formula  space group  functional  result
KNaMo2O4  P63/mmc  r²SCAN+U  formation enthalpy -1.9 eV per atom
AlMg2Y2LiB12 (112) surface  Pmm2  DFT (r2SCAN)  surface energy γ 1.9 J m-2